Computed values

amorphous In-Ga-Zn oxide (In:Ga:Zn = 5:1:3), metal atom (of those within 4 Å) whose 1s level changes most at an O vacancy (charge +2) / LAK on r2SCAN geometries (remark: such values missed their lab check, which had only other elements; a learned potential made the glass; some sites aren't minima in HSE06; some sites include a lasting rearrangement of the glass) / ¹¹⁵In C_Q magnitude (mean of 13 In sites): 263 MHz / ¹¹⁵In nuclear quadrupole coupling constant C_Q (absolute value, minimum over 13 indium sites): 123 MHz / largest absolute ¹¹⁵In quadrupole coupling constant C_Q among 13 sites where the atom is In: 367 MHz / spread (1 s.d.) in the absolute value of the nuclear quadrupole coupling constant C_Q of ¹¹⁵In among 13 sites where the atom is indium: 68 MHz
amorphous indium-zinc oxide (1:2 In:Zn), metal atom (of those within 4 Å) whose 1s level changes most at an O vacancy (charge +2) / r²SCAN (remark: such values missed their lab check, which had only other elements; a learned potential made the glass; some sites aren't minima in HSE06; some sites include a lasting rearrangement of the glass) / ¹¹⁵In C_Q magnitude (mean of 9 In sites): 246 MHz / ¹¹⁵In nuclear quadrupole coupling constant C_Q (absolute value, minimum over 9 indium sites): 147 MHz / largest absolute ¹¹⁵In quadrupole coupling constant C_Q among 9 sites where the atom is In: 351 MHz / spread (1 s.d.) in the absolute value of the nuclear quadrupole coupling constant C_Q of ¹¹⁵In among 9 sites where the atom is indium: 68 MHz
amorphous In-Ga-Zn-O (In:Ga:Zn = 1:1:2), metal with a share of the trapped electrons at an O vacancy holding one H (charge -1; with two electrons trapped on metals) / r²SCAN (remark: such values missed their lab check, which had only other elements; a learned potential made the glass; some sites may ionize in a larger cell; some sites include a lasting rearrangement of the glass; most sites are probably less stable than at charge +1) / ¹¹⁵In C_Q magnitude (mean of 23 In sites): 296 MHz / ¹¹⁵In nuclear quadrupole coupling constant C_Q (absolute value, minimum over 23 indium sites): 135 MHz / largest absolute ¹¹⁵In quadrupole coupling constant C_Q among 23 sites where the atom is In: 459 MHz / spread (1 s.d.) in the absolute value of the nuclear quadrupole coupling constant C_Q of ¹¹⁵In among 23 sites where the atom is indium: 97 MHz / unsigned ¹¹⁵In QCC (C_Q), avg. of the 7 sites with In–O CN of 3: 364 MHz / unsigned ¹¹⁵In QCC (C_Q), avg. of the 12 sites with In–O CN of 4: 295 MHz
amorphous In-Ga-Zn oxide (In:Ga:Zn = 1:4:1), metal with a share of the trapped electrons at an O vacancy holding one H (charge -1; with two electrons trapped on metals) / r²SCAN (remark: such values missed their lab check, which had only other elements; a learned potential made the glass; some sites may ionize in a larger cell; some sites include a lasting rearrangement of the glass; most sites are probably less stable than at charge +1) / ¹¹⁵In C_Q magnitude (mean of 11 In sites): 262 MHz / ¹¹⁵In nuclear quadrupole coupling constant C_Q (absolute value, minimum over 11 indium sites): 89 MHz / largest absolute ¹¹⁵In quadrupole coupling constant C_Q among 11 sites where the atom is In: 511 MHz / spread (1 s.d.) in the absolute value of the nuclear quadrupole coupling constant C_Q of ¹¹⁵In among 11 sites where the atom is indium: 120 MHz / unsigned ¹¹⁵In QCC (C_Q), avg. of the 5 sites with In–O CN of 4: 287 MHz / unsigned ¹¹⁵In QCC (C_Q), avg. of the 3 sites with In–O CN of 5: 203 MHz